First-principles data

According to PBEsol on HSE06 geometries, a germanium vacancy (VGe) in argutite (GeO₂) (charge -1, spin 1/2, about Cs symmetry, nucleus: Ge with 6 O at 1.85 to 1.93 Å, 2.7 Å from the atom with the most spin) (remark: the state is in doubt; the isotropic part lacks core polarization) has an isotropic hyperfine coupling A_iso of the ⁷³Ge nucleus of 7.17 MHz and a ⁷³Ge dipolar hyperfine constant T (A∥ = a_iso + 2T) of 0.12 MHz.
According to r2SCAN on HSE06 geometries, a nitrogen substitutional (NGe) in Ge (at the measured lattice, charge 0, spin 1/2, about C3v symmetry, nucleus: Ge with 1 N at 2.12 Å and 3 Ge at 2.49 to 2.50 Å, with the most spin, mean of 3 alike) (remark: probably depends on the cell's size; sensitive to the k-mesh; the isotropic part lacks core polarization) has an isotropic hyperfine coupling A_iso of the ⁷³Ge nucleus of -59.4 MHz and a ⁷³Ge dipolar hyperfine constant T (A∥ = a_iso + 2T) of -2.82 MHz.
At the DD-PBE0 on HSE06 geometries level, the hydrogen–phosphorus complex (Hᵢ–P_Si) in zinc blende Si₀.₅Ge₀.₅ (an ordered alloy, charge +1, spin 1/2, about C3v symmetry, nucleus: Ge with 1 H at 1.85 Å and 3 Si at 2.36 Å, with the most spin) (remark: this charge is never the stable one; the isotropic part lacks core polarization) shows an isotropic hyperfine coupling A_iso of the ⁷³Ge nucleus of -27.0 MHz and a ⁷³Ge dipolar hyperfine constant T (A∥ = a_iso + 2T) of -20.6 MHz.